At the LDA level, TiNb4 [C2/m] (-0.8% uniaxial strain along [100]) shows a DOS near EF (about ±0.2 eV) of 1.521 states/eV per atom.
According to GW (G₀W₀@r²SCAN), ZnSiCl₆ [No. 148] has a calculated energy gap of 4.64 eV.
According to MACE-MPA-0 (machine-learned potential), NiPd₂CuFe₄ [No. 123] has a compression modulus of 153 GPa.
At the PBEsol level, Cr2C [I4/mcm] shows an E_f of -0.04 eV per atom.
At the PBEsol level, CoLa₂CaO₆ [No. 148] shows an isotropic aggregate VS of 2.727 km s⁻¹ and an elastic Debye temperature θD of 393.4 K.
At the PBEsol+DMFT level, SnNbHfS₆ [No. 163] shows a highest long-lived on-site d-electron moment in the paramagnetic (PM) phase of 0.135 Bohr magnetons, a largest equal-time local magnetic moment of any d shell of 1.653 Bohr magnetons and a quasiparticle mass enhancement of 1.089.
According to sX-LDA, Be₅Cd₃S₄Se₄ [No. 156] has a calculated energy gap of 1.36 eV.
According to r²SCAN+rVV10, rock-salt SrO [Fm-3m] has a compression modulus of 96 GPa. When it is measured, the bulk modulus is 89 GPa.
According to r²SCAN+D3(BJ), C₁₀Br₈N₂ [No. 14] (remark: without LO-TO splitting) has a highest phonon wavenumber at q = 0 (without LO–TO splitting) of 2150 cm⁻¹.
At the r2SCAN level, Pt₆TeSe₇ [No. 8] (remark: doubtful: it includes the strain energy of another functional's geometry) shows an E_f of -0.39 eV per atom.
According to r²SCAN+D3(BJ), alpha-KrF₂ [No. 139] (at 4 GPa) has a volume per atom of 15.5 Å³ per atom.
According to v2-sregTM, TiAl2 [Cmmm] has a DOS near EF (about ±0.2 eV) of 0.432 states/eV per atom.
According to PBEsol, Pb6HgSTe6 [R3m] (remark: doubtful: the gap is so narrow that the bands may be inverted) has a hole effective mass mh* harmonically averaged over directions of 0.275 m_e.
At the PET-OMat-S (machine-learned potential) level, GaIn₃BSb₅ [No. 160] shows a volume per atom of 31.4 Å³ per atom.
According to GW (G₀W₀@r²SCAN), C₂N₂Te₃ [No. 62] (at 2 GPa) has a calculated direct gap Eg,dir of 2.753 eV.
According to r2SCAN, Al₂Ga₃N₄P [No. 160] (+1.2% uniaxial strain along [0001]) has an average transverse strain of -0.246 %.
At the HSE06 level, SrPbNb4O12 [P2/m] (on the lattice of BaSrNb4O12) shows a calculated energy gap of 3.91 eV.
At the MACE-MPA-0 (machine-learned potential) level, ZrCo5 [F-43m] shows a compression modulus of 184 GPa.
According to LDA, NaSbF6 [Fm-3m] has an E_f of -2.47 eV per atom. Experimentally, it has a formation enthalpy of -2060 kJ/mol (298 K).
According to HSE06, AlTaHf [No. 194] (on the lattice of TiTaAl) has a calculated energy gap of 0.00 eV.
According to rev-vdW-DF2, FeMnS₂ [No. 115] (remark: doubtful) has a net magnetization of 0.30 Bohr magnetons per atom.
According to HSE06+D3, C₇Br₅N [No. 7] has a volume per atom of 22.6 Å³ per atom.
According to GW (G₀W₀@r²SCAN), Sn3S5Se [R3] has a calculated direct gap Eg,dir of 2.437 eV.
According to PBEsol, Cs2H2Te [C2/c] (+1% biaxial strain in the (010) plane) has a volume per atom of 33.9 Å³ per atom.